Simulation summary

We ran r²SCAN on Zn substituting for Al in LaYAl2 (space group Fm-3m) (sublattice concentration 1/16) and found that its substitution energy is 0.06 eV. We ran r²SCAN+SOC on the (10-10) surface of Y2ZrZn3 (space group P-3m1) (8.4 Å film) and found that its work function is 3.09 eV. When the (11-20) surface of ScSe (space group P-6m2) (5.4 Å film) is calculated with rMS-RPBEl, the density of states within about 0.2 eV of the Fermi level is 0.715 states/eV per atom. When C substituting for As (7-fold site) in Zr2TiPd2Ni2As4 (space group P1) (sublattice concentration 1/12) is calculated with HSE06, the calculated gap between filled and empty levels is 0.000 eV. When Ga4As3Bi (space group Amm2) is calculated with r²SCAN, the lattice constant a is 4.124 Å, the lattice constant b is 8.271 Å and the lattice constant c is 11.70 Å. When Li3MoO3F3 (space group R3) is calculated with LDA, the energy of formation is -2.78 eV per atom. We ran HSE06+D3 on a sheet of Al2S2Se (space group C2/m) (1 layer) (remark: doubtful) and found that its electron affinity is 2.99 eV. We ran r²SCAN on Sc2TiZn3 (space group P4/mmm) and found that its energy of formation is -0.34 eV per atom. We ran HSE06+D3(BJ) on Ta2W2MoS10 (space group Cm) (remark: doubtful: it includes the strain energy of another functional's geometry) and found that its energy of formation is -1.13 eV per atom. When Ti4SiC2As (space group P-6m2) is calculated with PBEsol, the density of states within about 0.2 eV of the Fermi level is 0.455 states/eV per atom, the shear modulus (Hill average) is 96.57 GPa, the Young's modulus (Hill average) is 245.2 GPa, the elastic constant C11 is 258.1 GPa, the elastic constant C12 is 122.6 GPa and the elastic constant C13 is 135.2 GPa. When S substituting for N in Zr2InN MAX phase (sublattice concentration 1/8) is calculated with LDA (remark: doubtful: it includes the strain energy of another functional's geometry), the substitution energy is 1.80 eV. When the (10-10) surface of RbNiBr3 (space group P63/mmc) (6.3 Å film) is calculated with optPBE-vdW (remark: not the ground state), the net moment is 0.40 μB per atom.